Simulation summary

| Crystal | Case | Method | Remark | Result |
|---|---|---|---|---|
| aqueous-phase reaction of HF2⁻ with SiH(SiH3)(OH)-SiH3 (Si cluster model) that breaks the Si-Si bond | associative pathway, 3 additional explicit waters, etchant concentration 1 mol/L | ωB97M-V/SMD//B3LYP-D4 | this method missed its lab check; the change with temperature is unreliable | Gibbs energy of activation at 80 °C taken as the largest increase from the reactants or any preceding minimum 71.9 kJ mol⁻¹; log10 of the per-bond transition state theory rate in s⁻¹ at 80 °C in 1 M etchant 2.2 |
| aqueous cleavage of the B-O bond of [B(OH)F2-OSiH3]⁻ (a cluster model of borosilicate glass) by F⁻ | 3 extra explicit H2O, [etchant] = 1 M, dissociative mechanism | ωB97M-V/SMD//B3LYP-D4 | this method missed its lab check; the change with temperature is unreliable; continuum solvation is poor at so high a charge | Gibbs energy of activation at 80 °C taken as the largest increase from the reactants or any preceding minimum 141.4 kJ mol⁻¹; log10 of the per-bond transition state theory rate in s⁻¹ at 80 °C in 1 M etchant -8.0 |
| the aqueous cleavage of the Si-H bond of SiHF2-H by water | 3 further explicit waters, in pure water, associative path | ωB97M-V/SMD//B3LYP-D4 | this method missed its lab check; the change with temperature is unreliable | Gibbs energy of activation at 80 °C taken as the largest increase from the reactants or any preceding minimum 74.3 kJ mol⁻¹; lg(k/s⁻¹) per bond from Eyring theory in pure H2O at 80 °C 1.9; Gibbs energy of activation at 160 °C taken as the largest increase from the reactants or any preceding minimum 86.1 kJ mol⁻¹; lg(k/s⁻¹) per bond from Eyring theory in pure H2O at 160 °C 2.6 |
| OH⁻-induced splitting of the Si–Si linkage in SiH2(SiH3)-SiH3 (a molecular model of silicon) in water with N(CH3)4⁺ present | extra explicit H2O: 3, etchant: 1 mol/L, preassociated, mechanism: associative | ωB97M-V/SMD//B3LYP-D4 | this method missed its lab check; the change with temperature is unreliable | Gibbs energy of activation at 80 °C taken as the largest increase from the reactants or any preceding minimum 56.4 kJ mol⁻¹; lg(k/s⁻¹) per bond from Eyring theory at 80 °C and c(preassociated etchant) = 1 mol/L 4.5 |
| acid hydrolysis of the Si–O bond in the SiO2 cluster model Si(OSiH3)2F-OSiH3 by aqueous H3O⁺ | associative pathway, 3 additional explicit waters, etchant concentration 1 mol/L | ωB97M-V/SMD//B3LYP-D4 | this method missed its lab check; the change with temperature is unreliable; probably too high, as the hydronium must stay beside the bond | Gibbs energy of activation at 80 °C taken as the largest increase from the reactants or any preceding minimum 113.8 kJ mol⁻¹; log10 of the per-bond transition state theory rate in s⁻¹ at 80 °C in 1 M etchant -4.0; Gibbs energy of activation at 160 °C taken as the largest increase from the reactants or any preceding minimum 129.4 kJ mol⁻¹; log10 of the per-bond transition state theory rate in s⁻¹ at 160 °C in 1 M etchant -2.7 |
| the aqueous cleavage of the Si-O bond of Si(OH)F2-OSiH3 (a cluster model of SiO2) by H2F3⁻ | 3 further explicit waters, etchant at 1 mol/L, associative path | ωB97M-V/SMD//B3LYP-D4 | this method missed its lab check; the change with temperature is unreliable | Gibbs energy of activation at 80 °C taken as the largest increase from the reactants or any preceding minimum 35.8 kJ mol⁻¹; log10 of the per-bond transition state theory rate in s⁻¹ at 80 °C in 1 M etchant 7.6 |
| H3PO4 attack on an In(OH)2(H2O)-OIn(OH)2(H2O) cluster representing In2O3 with In–O bond rupture in aqueous medium | with 3 extra explicit water molecules and 1 M etchant, route where the new group first attaches to the metal | ωB97M-V/SMD//B3LYP-D4 | this method missed its lab check; the change with temperature is unreliable; the metal has fewer neighbors than in many solids, so may react far more easily than its film; the metal may hold too few waters; ωB97M-V's barriers on metals are below measured ones; forms with a further bridge, which can be much lower, were left out | Gibbs energy of activation at 80 °C taken as the largest increase from the reactants or any preceding minimum 32.4 kJ mol⁻¹; log10 of the per-bond transition state theory rate in s⁻¹ at 80 °C in 1 M etchant 8.1; Gibbs energy of activation at 160 °C taken as the largest increase from the reactants or any preceding minimum 33.3 kJ mol⁻¹; log10 of the per-bond transition state theory rate in s⁻¹ at 160 °C in 1 M etchant 8.9 |
| F⁻-induced Sc–O bond scission in the Sc2O3 model cluster ScF2(H2O)-OSc(OH)2(H2O) in water | with 3 extra explicit water molecules and 1 M etchant, route where the new group first attaches to the metal | ωB97M-V/SMD//B3LYP-D4 | this method missed its lab check; the change with temperature is unreliable; the metal has fewer neighbors than in many solids, so may react far more easily than its film; the metal may hold too few waters; ωB97M-V's barriers on metals are below measured ones; forms with a further bridge, which can be much lower, were left out | Gibbs energy of activation at 80 °C taken as the largest increase from the reactants or any preceding minimum 55.6 kJ mol⁻¹; log10 of the per-bond transition state theory rate in s⁻¹ at 80 °C in 1 M etchant 4.6 |
| the aqueous oxidation of the Si-Ge bond of SiH2(OH)-Ge(GeH3)3 (a cluster model of SiGe) by peracetic acid | 3 further explicit waters, etchant at 1 mol/L, multistep oxidation | ωB97M-V/SMD//B3LYP-D4 | this method missed its lab check; the change with temperature is unreliable; ωB97M-V's barriers for Ge and SiGe are far above those from measured etch rates | Gibbs energy of activation at 80 °C taken as the largest increase from the reactants or any preceding minimum 84.7 kJ mol⁻¹; log10 of the per-bond transition state theory rate in s⁻¹ at 80 °C in 1 M etchant 0.3 |
| aqueous cleavage of the Si-H bond of Si(SiH3)(CH3)(OH)-H (a cluster model of silicon with carbon) by HF | associative pathway, 3 additional explicit waters, etchant concentration 1 mol/L | ωB97M-V/SMD//B3LYP-D4 | this method missed its lab check; the change with temperature is unreliable | Gibbs energy of activation at 80 °C taken as the largest increase from the reactants or any preceding minimum 80.4 kJ mol⁻¹; log10 of the per-bond transition state theory rate in s⁻¹ at 80 °C in 1 M etchant 1.0 |
| F⁻-induced Nb–O bond scission in the Nb2O5 model cluster NbO(OH)2-ONbO(OH)2 in water | with 3 extra explicit water molecules and 1 M etchant, route where the new group first attaches to the metal | ωB97M-V/SMD//B3LYP-D4 | this method missed its lab check; the change with temperature is unreliable; the metal has fewer neighbors than in many solids, so may react far more easily than its film; the metal may hold too few waters; ωB97M-V's barriers on metals are below measured ones; forms with a further bridge, which can be much lower, were left out | Gibbs energy of activation at 80 °C taken as the largest increase from the reactants or any preceding minimum 53.7 kJ mol⁻¹; log10 of the per-bond transition state theory rate in s⁻¹ at 80 °C in 1 M etchant 4.9 |
| the aqueous cleavage of the Si-N bond of Si(OH)3-NHSiH3 (a cluster model of silicon nitride) by HF2⁻ | 3 further explicit waters, etchant at 1 mol/L, associative path | ωB97M-V/SMD//B3LYP-D4 | this method missed its lab check; the change with temperature is unreliable; ωB97M-V's Si-N barriers are far below those from measured etch rates | Gibbs energy of activation at 80 °C taken as the largest increase from the reactants or any preceding minimum 69.0 kJ mol⁻¹; log10 of the per-bond transition state theory rate in s⁻¹ at 80 °C in 1 M etchant 2.7 |
| the aqueous cleavage of the Si-O bond of SiH(OSiH3)2-OSiH3 (a cluster model of hydrogen silsesquioxane) by HF | 3 further explicit waters, etchant at 1 mol/L, associative path | ωB97M-V/SMD//B3LYP-D4 | this method missed its lab check; the change with temperature is unreliable | Gibbs energy of activation at 80 °C taken as the largest increase from the reactants or any preceding minimum 71.2 kJ mol⁻¹; log10 of the per-bond transition state theory rate in s⁻¹ at 80 °C in 1 M etchant 2.3 |
| Ge–Ge bond scission in the Ge model cluster Ge(GeH3)2F–GeH3 by F⁻(aq) | associative pathway, 3 additional explicit waters, etchant concentration 1 mol/L | ωB97M-V/SMD//B3LYP-D4 | this method missed its lab check; the change with temperature is unreliable; ωB97M-V's barriers for Ge and SiGe are far above those from measured etch rates | Gibbs energy of activation at 80 °C taken as the largest increase from the reactants or any preceding minimum 142.4 kJ mol⁻¹; log10 of the per-bond transition state theory rate in s⁻¹ at 80 °C in 1 M etchant -8.2 |
| H3PO4 attack on a SiF3-OSiH3 cluster representing SiO2 with Si–O bond rupture in aqueous medium | associative pathway, 3 additional explicit waters, etchant concentration 1 mol/L | ωB97M-V/SMD//B3LYP-D4 | this method missed its lab check; the change with temperature is unreliable | Gibbs energy of activation at 80 °C taken as the largest increase from the reactants or any preceding minimum 61.6 kJ mol⁻¹; log10 of the per-bond transition state theory rate in s⁻¹ at 80 °C in 1 M etchant 3.8; Gibbs energy of activation at 160 °C taken as the largest increase from the reactants or any preceding minimum 79.0 kJ mol⁻¹; log10 of the per-bond transition state theory rate in s⁻¹ at 160 °C in 1 M etchant 3.4 |
| the aqueous oxidation of the Si-Si bond of Si(OH)-Si across the dimer of a nine-atom cage cut from Si(100) and capped with H (a cluster model of silicon) by peracetic acid | 3 further explicit waters, etchant at 1 mol/L, multistep oxidation | ωB97M-V/SMD//B3LYP-D4 | this method missed its lab check; the change with temperature is unreliable | Gibbs energy of activation at 80 °C taken as the largest increase from the reactants or any preceding minimum 89.3 kJ mol⁻¹; log10 of the per-bond transition state theory rate in s⁻¹ at 80 °C in 1 M etchant -0.3 |
| Si nitride Si-N bond cleavage by HF + H3O⁺ (Si(OH)F2-NHSiH3 cluster, water as solvent) | extra explicit H2O: 3, etchant: 1 mol/L, preassociated, mechanism: associative | ωB97M-V/SMD//B3LYP-D4 | this method missed its lab check; the change with temperature is unreliable; ωB97M-V's Si-N barriers are far below those from measured etch rates | Gibbs energy of activation at 80 °C taken as the largest increase from the reactants or any preceding minimum 56.9 kJ mol⁻¹; lg(k/s⁻¹) per bond from Eyring theory at 80 °C and c(preassociated etchant) = 1 mol/L 4.5 |
| H3PO4-promoted Si–N hydrolysis of the silicon nitride model cluster Si(NH2)2(OH)-N(SiH3)2 in water | associative pathway, 3 additional explicit waters, etchant concentration 1 mol/L | ωB97M-V/SMD//B3LYP-D4 | this method missed its lab check; the change with temperature is unreliable; probably overstates the barrier, as another protonated group would leave first; ωB97M-V's Si-N barriers are far below those from measured etch rates | Gibbs energy of activation at 80 °C taken as the largest increase from the reactants or any preceding minimum 58.9 kJ mol⁻¹; log10 of the per-bond transition state theory rate in s⁻¹ at 80 °C in 1 M etchant 4.2; Gibbs energy of activation at 160 °C taken as the largest increase from the reactants or any preceding minimum 59.7 kJ mol⁻¹; log10 of the per-bond transition state theory rate in s⁻¹ at 160 °C in 1 M etchant 5.8 |
| aqueous cleavage of the Si-O bond of Si(CH3)2-O in the ring Si(CH3)2O(SiH2O)2 (a cluster model of a low-k organosilicate) by F⁻ | associative pathway, 3 additional explicit waters, etchant concentration 1 mol/L | ωB97M-V/SMD//B3LYP-D4 | this method missed its lab check; the change with temperature is unreliable | Gibbs energy of activation at 80 °C taken as the largest increase from the reactants or any preceding minimum 75.4 kJ mol⁻¹; log10 of the per-bond transition state theory rate in s⁻¹ at 80 °C in 1 M etchant 1.7 |
| the aqueous cleavage of the Si-N bond of Si(NH2)F2-NHSiH3 (a cluster model of silicon nitride) by F⁻ | 3 further explicit waters, etchant at 1 mol/L, associative path | ωB97M-V/SMD//B3LYP-D4 | this method missed its lab check; the change with temperature is unreliable; ωB97M-V's Si-N barriers are far below those from measured etch rates | largest free energy barrier at 80 °C measured from the reactants or any preceding on- or off-pathway minimum 64.9 kJ mol⁻¹; log10 of the per-bond transition state theory rate in s⁻¹ at 80 °C in 1 M etchant 3.3 |
| aqueous-phase OH⁻ attack cleaving the Sn–N linkage of the Sn(OH)3-NHSn(OH)3 cluster representing an oxidized tin nitride surface | explicit solvation by 3 extra waters, 1 molar etchant, hydrolytic mechanism | ωB97M-V/SMD//B3LYP-D4 | this method missed its lab check; the change with temperature is unreliable; the metal has fewer neighbors than in many solids, so may react far more easily than its film; the metal may hold too few waters; ωB97M-V's barriers on metals are below measured ones; forms with a further bridge, which can be much lower, were left out | Gibbs energy of activation at 80 °C taken as the largest increase from the reactants or any preceding minimum 54.0 kJ mol⁻¹; log10 of the per-bond transition state theory rate in s⁻¹ at 80 °C in 1 M etchant 4.9 |
| hydrolytic cleavage of the Ge-Ge bond of GeH(OH)2-GeH3 in liquid water (cluster model for Ge) | model with 3 extra explicit waters, reacting directly in pure water without forming an adduct | ωB97M-V/SMD//B3LYP-D4 | this method missed its lab check; the change with temperature is unreliable; ωB97M-V's barriers for Ge and SiGe are far above those from measured etch rates | Gibbs energy of activation at 80 °C taken as the largest increase from the reactants or any preceding minimum 157.2 kJ mol⁻¹; lg(k/s⁻¹) per bond from Eyring theory in pure H2O at 80 °C -10.4; Gibbs energy of activation at 160 °C taken as the largest increase from the reactants or any preceding minimum 171.3 kJ mol⁻¹; lg(k/s⁻¹) per bond from Eyring theory in pure H2O at 160 °C -7.7 |
| H2PO4⁻-mediated Si–N bond breaking in the Si(NH2)3-NHSiH3 cluster model of silicon nitride in water | associative pathway, 3 additional explicit waters, etchant concentration 1 mol/L | ωB97M-V/SMD//B3LYP-D4 | this method missed its lab check; the change with temperature is unreliable; probably overstates the barrier, as another protonated group would leave first; ωB97M-V's Si-N barriers are far below those from measured etch rates | largest free energy barrier at 80 °C measured from the reactants or any preceding on- or off-pathway minimum 45.1 kJ mol⁻¹; log10 of the per-bond transition state theory rate in s⁻¹ at 80 °C in 1 M etchant 6.2; largest free energy barrier at 160 °C measured from the reactants or any preceding on- or off-pathway minimum 57.5 kJ mol⁻¹; log10 of the per-bond transition state theory rate in s⁻¹ at 160 °C in 1 M etchant 6.0 |
| hydrolytic cleavage of the Ge-Ge bond of GeH(GeH3)F-GeH3 in liquid water (cluster model for Ge) | associative pathway in pure water, 3 extra explicit H2O | ωB97M-V/SMD//B3LYP-D4 | this method missed its lab check; the change with temperature is unreliable; ωB97M-V's barriers for Ge and SiGe are far above those from measured etch rates | Gibbs energy of activation at 80 °C taken as the largest increase from the reactants or any preceding minimum 151.4 kJ mol⁻¹; lg(k/s⁻¹) per bond from Eyring theory in pure H2O at 80 °C -9.5; Gibbs energy of activation at 160 °C taken as the largest increase from the reactants or any preceding minimum 164.5 kJ mol⁻¹; lg(k/s⁻¹) per bond from Eyring theory in pure H2O at 160 °C -6.9 |